Computed values

r2SCAN+rVV10 predicts that a free-standing HfO$_{2}$ slab (parent phase: tetragonal P42/nmc, orientation: (100), cation layers: 8) (orientation referred to a 3.6 Å × 3.6 Å × 5.2 Å cell, in-plane strain ε$_{xx}$ = ε$_{yy}$ = +1.5%, uncovered faces) (remark: not checked against measurements) has an in-plane stress σ along the 5.23 Å cell vector (bulk reference at the same strain, + tensile, − compressive) of 4.87 GPa, an in-plane normal stress of the equally strained bulk transverse to the 5.23 Å lattice vector (positive in tension) of 3.96 GPa and an unsigned in-plane shear stress of the strain-matched bulk in the direction of the 5.23 Å cell edge of 0.04 GPa.